| formula | space group | method | average distance from the Nb site to its 11 nearest neighbors [Å] |
|---|---|---|---|
| monoclinic Zr2Nb2Si3Ge | Pm, monoclinic | GGA-PBE | 2.937 |